r2SCAN+rVV10 run on rutile-phase TiO2 containing 3 Sb and 1 Li in place of Ti atoms per 16 formula units, most favorable arrangement found, C2 symmetry, no external stress (remark: not checked against measurements; the rutile cell can't hold a distortion that may lower it) finished: O contribution to the valence band maximum = 0.99, Ti weight at the conduction band minimum (CBM) = 0.89, O weight at the conduction band minimum (CBM) = 0.08
r2SCAN+rVV10 run on rock-salt MgO with 2 Li for Mg and 2 F for O in 16 formula units, lowest arrangement found, stress-free, space group Fmmm (remark: not checked against measurements) finished: O contribution to the valence band maximum = 0.97, Mg weight at the conduction band minimum (CBM) = 0.45, O weight at the conduction band minimum (CBM) = 0.43, F weight at the conduction band minimum (CBM) = 0.06, Li weight at the conduction band minimum (CBM) = 0.06
r2SCAN+rVV10 run on CaTiO3 perovskite, 2 Ca replaced by K and 2 Ti replaced by Ta, 8 formula units, one SQS realization, σ = 0, space group Cc (remark: not checked against measurements) finished: O contribution to the valence band maximum = 0.96, Ti weight at the conduction band minimum (CBM) = 0.82, Ta weight at the conduction band minimum (CBM) = 0.12
r2SCAN+rVV10 run on perovskite-structured KNbO3, (111) film, +2% epitaxial strain, Cm phase (remark: not checked against measurements) finished: O contribution to the valence band maximum = 1, Nb weight at the conduction band minimum (CBM) = 0.80, O weight at the conduction band minimum (CBM) = 0.18
r2SCAN+rVV10 run on perovskite CaTiO3 with 1 K for Ca and 1 Nb for Ti in 8 formula units, one quasi-random cell, stress-free, space group P1 (remark: not checked against measurements) finished: O contribution to the valence band maximum = 0.96, Ti weight at the conduction band minimum (CBM) = 0.85, Nb weight at the conduction band minimum (CBM) = 0.08
r2SCAN+rVV10 run on anatase TiO2 with 1 Y for Ti and 1 interstitial Li in 16 formula units, lowest arrangement found, stress-free, space group P1 (remark: not checked against measurements) finished: O contribution to the valence band maximum = 0.96, Ti weight at the conduction band minimum (CBM) = 0.96
r2SCAN+rVV10 run on rutile-phase TiO2 containing 2 Mg and 4 Sb in place of Ti atoms per 12 formula units, lowest arrangement found, stress-free, space group Pmmn (remark: not checked against measurements) finished: O contribution to the valence band maximum = 0.99, Ti weight at the conduction band minimum (CBM) = 0.78, O weight at the conduction band minimum (CBM) = 0.12, Sb weight at the conduction band minimum (CBM) = 0.09